| compound | space group | functional | result |
|---|---|---|---|
| BiPd2SbSc2 | Pm, monoclinic | r2SCAN+SOC | spin-orbit splitting energy Δ_0 of the valence band 0.34 eV; spin-orbit-induced spin splitting in the valence band 0.00 meV; conduction band spin-splitting energy 19 meV; coefficient α of the linear-in-k spin splitting in the conduction band 0.21 eV Å |
| Cl4Cs2F2W | C2/m, monoclinic | r2SCAN+U+rVV10 | magnetic moment 0.0 μB/atom |
| Co2IrPtTi2Zn2 | P-4m2, tetragonal | r2SCAN | occupation n_3d per Ti atom 3.0; occupied Ti 3d band centre relative to E_F -2.46 eV; occupation n_3d per Co atom 7.9; occupied Co 3d band centre relative to E_F -1.96 eV; occupation n_5d per Ir atom 8.2; occupied Ir 5d band centre relative to E_F -3.18 eV |
| MgGa2TiO6 | R3 | r2SCAN | unsigned quadrupole coupling constant (QCC) of Ti 15.5 MHz; highest NQR transition frequency for Ti 3.32 MHz |
| Ba2La2Co4O11 | P2/m | r2SCAN+U | C11 233 GPa; C12 84.4 GPa; C13 81.4 GPa; C22 244 GPa; C23 114 GPa; C33 218 GPa |
| Ni3PtSi4 | Pmm2 | r2SCAN | bulk modulus B 186 GPa |
| Pt2SiY | Cmcm, orthorhombic | r2SCAN | C44 54.3 GPa; C55 77.7 GPa; C66 88.7 GPa |
| GaPt2SrZn | I-4m2, tetragonal | r2SCAN | real dielectric function ε_1(633 nm) -5.7; imaginary dielectric function ε_2(633 nm) 13 |
| Nb3MoMn2 | P4/mmm | r2SCAN | Drude plasma energy ħΩ_p 3.67 eV; v_F,rms 3.86 ×10⁵ m/s; electrical resistivity times electron MFP 15.4 ×10⁻¹⁶ Ω m²; minimum plasma frequency 1.87 eV; largest intraband plasma frequency 4.29 eV; resistivity–mean free path product along the best axis 11.3 ×10⁻¹⁶ Ω m² |
| CuPd14Pt | Amm2, orthorhombic | r2SCAN | magnetic moment 0.4 μB/atom |
| AgMo3O16P3 | P-1, triclinic | r2SCAN+U | C11 232 GPa; C12 22.0 GPa; C13 36.3 GPa; C22 70.0 GPa; C23 45.6 GPa; C33 125 GPa |
| Sr2MgPt2Al | Ibam | r2SCAN | V_zz(Sr) 1.84 ×10²¹ V/m²; asymmetry parameter η of the Sr EFG tensor 0.07; unsigned quadrupole coupling constant (QCC) of Sr 13.6 MHz; highest NQR transition frequency for Sr 2.26 MHz; V_zz(Mg) -0.40 ×10²¹ V/m²; asymmetry parameter η of the Mg EFG tensor 0.84 |